First-principles data

a-InGaZnO4 model prepared by cooling at 270 K/ps, O atom (of a hydroxyl; neighbours Zn at 2.15 Å (which has 3 O), In at 2.18 Å (6 O), In at 2.37 Å (5 O); H at 0.977 Å; 0.98 Å from the defect) at interstitial H (charge -1; as a hydroxyl; nearest metals Ga at 2.4 Å, In at 2.5 Å, Zn at 2.5 Å, In at 2.8 Å and In at 2.8 Å)
functional: DFT-r2SCAN
remark: not checked against measurements; a learned potential made the glass; metals trap two of the electrons, and in HSE06 such forms are almost never as stable as charge +1; includes a lasting rearrangement of the glass; without the cell's charged background, about 0.2 eV higher per unit of positive charge; with the core hole its sign may differ
initial-state O 1s core-level binding energy shift relative to the O average in the defect-free film: 0.59 eV
O 1s binding energy shift in the initial-state approximation, relative to the same atom without the defect: 0.68 eV

gas-phase dissociative ionization e⁻ + nBu → nPr⁺ (rearranged) + CH2 + 2 e⁻, parent molecule: butyl radical
functional: r2SCAN-D4//ωB97X-D3(BJ)
remark: not checked against measurements
thermodynamic threshold (T = 0 K): 11.19 eV

silicon-I, complex formed by Ni in an interstitial position and a substitutional Al atom, ground-state configuration in each charge state
functional: DFT-HSE06
CTL (0/-1) referenced to the valence band edge, cell volume changed hydrostatically by -1.5%: 0.691 eV
CTL (0/-1) referenced to the valence band edge, cell volume changed hydrostatically by +1.5%: 0.736 eV
ε(0/-1) − E_VBM at -2% (001) biaxial strain, lowest-energy orientation: 0.624 eV
ε(0/-1) − E_VBM at +2% (001) biaxial strain, lowest-energy orientation: 0.600 eV
(0/-1) charge transition level above the VBM at -1% strain under uniaxial stress along [110], most favorable defect orientation: 0.656 eV
(0/-1) charge transition level above the VBM at +1% strain under uniaxial stress along [110], most favorable defect orientation: 0.687 eV

Al self-adatom on fcc Al(311), ideal bulk-truncated surface
functional: DFT-r2SCAN
remark: this method missed its lab check; no saddle was resolved above the path's highest minimum; the saddle point is unconfirmed
migration barrier along [0-11]: 0.37 eV
diffusion activation energy (formation + migration) along [0-11]: 0.57 eV

isolated Ar⁰–I⁰ atom pair, most stable electronic state found, E = 0 for the dissociated atoms
functional: scalar-relativistic MP2
remark: not checked against measurements
potential energy of interaction with the atoms 0.9 Å apart: 260.4 eV
potential energy of interaction with the atoms 1 Å apart: 179.6 eV
potential energy of interaction with the atoms 1.1 Å apart: 125.3 eV
potential energy of interaction with the atoms 1.2 Å apart: 86.89 eV
potential energy of interaction with the atoms 1.3 Å apart: 59.79 eV
potential energy of interaction with the atoms 1.4 Å apart: 41.35 eV

polar orthorhombic zirconium dioxide, Co in an interstitial position, each chemical potential set to the energy per atom of the pure element
functional: r2SCAN with HSE06 band edges
remark: a lower state may be missing; not checked against measurements
formation energy with the Fermi level at midgap: 2.53 eV
ground-state defect charge for EF − EV = Eg/2: 1 e

a-In–Ga–Zn–O with cation ratio In:Ga:Zn = 3:2:1, Ga atom (bonded to 4 O; 3.77 Å from the defect) at an O vacancy holding two H (charge +2; as one H on metal and a hydroxyl; the missing O was bonded to 2 In and 1 Zn; nearest metals In at 1.9 Å, Zn at 2.3 Å, In at 2.6 Å, Ga at 2.9 Å and Ga at 3.3 Å)
functional: DFT-r2SCAN
remark: not checked against measurements; a learned potential made the glass; without the cell's charged background, about 0.2 eV higher per unit of positive charge; with the core hole its sign may differ
initial-state Ga 1s core-level binding energy shift relative to the Ga average in the defect-free film: 0.28 eV
Ga 1s binding energy shift in the initial-state approximation, relative to the same atom without the defect: 0.10 eV

wurtzite AlN in P63mc, B on Al's site next to O on N's site, charge +1, Cs symmetry
functional: HSE06 at r2SCAN's lattice
mean B–N distance (defect B to 3 N neighbours): 1.529 Å
mean O–Al distance (defect O to 3 Al neighbours): 1.836 Å

O-deficient, Y-doped monoclinic Hf0.25Zr0.75O2 (P21/c), 12.5% of cation sites holding Y and 3.12% of O sites empty for charge neutrality, 0 GPa, Zr21Hf7Y4O62 quasirandom supercell, single configuration
functional: r2SCAN+rVV10
density: 6.596 g/cm³
ω_eff of the polar phonons: 338 cm^-1

fcc Cu Σ7 (321)[-111] symmetrical tilt boundary containing Zn, one segregated atom for every 0.96 nm² of boundary
functional: RPBE
remark: the same calculation in r2SCAN missed its lab check
lowest segregation energy, referenced to a substitutional site in bulk Cu (negative values favour segregation): -0.13 eV

(111)-oriented CoSi2 with a bare surface ending in the atomic planes Si, Co, Si, surface Si atom (bonded to 3 Co and 3 Si, and to Br of the adsorbate; 0.1 Å below the adsorbate-free surface's top heavy atom) beside adsorbed atomic Br, adsorbed at a surface density of 0.91 × 10¹⁴ per cm²
functional: r2SCAN+rVV10
distance from Si to its nearest bonded Co neighbour: 2.22 Å
Si-Co bond length (max): 2.33 Å
length of the shortest silicon–silicon bond: 2.55 Å
longest Si–Si bond: 2.59 Å
length of the Si-Br bond to the adsorbed species: 2.35 Å

OSG (SiCOH) with two methyl groups per three Si atoms (modeled as Si27C18O45H54), one CO molecule
functional: r2SCAN on r2SCAN+rVV10 geometries
remark: not checked against measurements; the glass is a bond-switching model
solution energy at the most stable site (relative to the free gas, negative if bound, median of 5 cells): -0.07 eV